First-principles data

| Crystal | Space group | Case | Functional | Remark | Substitution energy [eV] |
|---|---|---|---|---|---|
| TiVMo6 | #123 | point defect Zr_V, 1-in-4 replacement | hybrid DFT (HSE06) | - | 1.0 |
| Ba2LaRhO6 | #225 | point defect N_O, 1-in-18 replacement | DFT (r2SCAN) | - | 4.0 |
| Sc3ZrGe2C2 | #156 | point defect Ti_Sc (site 1 of 3), 1-in-12 replacement | r2SCAN+SOC | doubtful: it includes the strain energy of another functional's geometry | -0.3 |
| SnSb2Te4 | #166 | point defect Pd_Sb, 1-in-8 replacement | optB86b-vdW | doubtful: it includes the strain energy of another functional's geometry | 0.4 |
| Ba2LaRuO6 | #2 | point defect Rb_Ba, 1-in-6 replacement | r2SCAN+rVV10 | not the ground state; doubtful: it includes the strain energy of another functional's geometry | 3.8 |
| rock-salt HfN | Fm-3m | Zr substituting for Hf, 1 in 27 | r2SCAN-L | doubtful: it includes the strain energy of another functional's geometry | -0.1 |
| MgMoPd6 | #123 | point defect Co_Pd (next to 4 Mo and 8 Pd), 1-in-24 replacement | BEEF-vdW | doubtful: it includes the strain energy of another functional's geometry | 0.4 |
| Mg8LaZn4 | #12 | point defect Al_Mg (12-fold site), 1-in-16 replacement | rev-vdW-DF2 | doubtful: it includes the strain energy of another functional's geometry | -0.1 |
| W3Mo3Al2 | R32 | Ga substituting for Al, 1 in 8 | DFT (PBEsol) | - | 0.3 |
| rhombohedral LaCuO3 | - | point defect Sc_La, 1-in-8 replacement | MS1 | doubtful: it includes the strain energy of another functional's geometry | 1.2 |
| NiCuSn2 | #51 | point defect Li_Ni, 1-in-8 replacement | hybrid DFT (HSE06) | doubtful: it includes the strain energy of another functional's geometry | 0.2 |
| CdAs2 | I4122 | Zn substituting for Cd, 1 in 8 | DFT-LDA | doubtful: it includes the strain energy of another functional's geometry | 0.0 |
| CsLi2YBr6 | #1 | point defect Cd_Li (site 2 of 2), 1-in-6 replacement | SOGGA | doubtful: it includes the strain energy of another functional's geometry | 3.0 |
| Cu2ZnSiSTe3 | #8 | point defect Sb_Te (site 1 of 2), 1-in-12 replacement | DFT-LDA | doubtful: it includes the strain energy of another functional's geometry | 0.8 |
| Bi2Si3O9 | #176 | point defect Na_Bi, 1-in-4 replacement | hybrid DFT (HSE06) | doubtful: it includes the strain energy of another functional's geometry | 2.5 |
| CdK4MgSn2 | P-6m2 | substitutional Rb impurity at the K site (next to 4 K, 3 Mg and 4 Sn), sublattice concentration 1/16 | hybrid DFT (HSE06) | - | 0.1 |
| FeGa | #166 | point defect Ru_Fe (site 1 of 3), 1-in-13 replacement | r2SCAN+rVV10 | doubtful: it includes the strain energy of another functional's geometry | 0.3 |
| CaScTiPt2 | I-4m2 | Nb substituting for Sc, 1 in 5 | AM05 | doubtful: it includes the strain energy of another functional's geometry | 1.3 |
| In8PAs7 | Pmm2 | C substituting for As (site 5 of 5), 1 in 14 | DFT-LDA | doubtful: it includes the strain energy of another functional's geometry | 3.4 |
| V7Pd | #139 | point defect Au_Pd, 1-in-4 replacement | DFT (r2SCAN) | - | 0.3 |
| CaScSe2 | #123 | point defect Hf_Ca, 1-in-8 replacement | DFT (r2SCAN) | - | 2.5 |
| zinc-blende cadmium sulphide | - | point defect Te_Cd, 1-in-16 replacement | PET-OMAD-S (machine-learned potential) | - | 2.9 |
| Rb2AcLaS4 | #10 | point defect As_S (next to 2 Ac, 1 La and 3 Rb), 1-in-16 replacement | r2SCAN+D4 | - | 3.5 |
| Bi2Sb2S3Te3 | - | point defect Zr_Bi in a sheet, 1-in-4 replacement | DFT (r2SCAN) | - | -2.7 |
| Pt5S4Se5Te | #156 | point defect In_Pt (site 3 of 5), 1-in-15 replacement | rev-vdW-DF2 | doubtful: it includes the strain energy of another functional's geometry | 0.0 |
| Mg2AuAg | #123 | point defect Ca_Mg, 1-in-16 replacement | DFT (PBEsol) | - | 0.2 |
| TiNbRu2 | #123 | substitutional vanadium on the niobium site, 1-in-8 replacement | MACE-MPA-0 (machine-learned potential) | - | 0.1 |
| Mg3Cd3S4Te2 | #8 | point defect Zn_Mg (site 1 of 3), 1-in-9 replacement | r2SCAN+rVV10+SOC | doubtful: it includes the strain energy of another functional's geometry | 1.5 |
| La2Cu4Ga3Sn | #21 | point defect Zn_Ga (5-fold site), 1-in-9 replacement | N12 | doubtful: it includes the strain energy of another functional's geometry | 0.8 |
| Pd5In2Ge | #55 | point defect Zn_In, 1-in-8 replacement | N12 | doubtful: it includes the strain energy of another functional's geometry | 0.1 |
| Au8Al3 | #167 | point defect Si_Al (site 3 of 3), 1-in-12 replacement | DFT (r2SCAN) | - | 1.7 |
| RuCuAl3 | #107 | point defect Co_Ru, 1-in-5 replacement | MACE-MPA-0 (machine-learned potential) | - | 0.9 |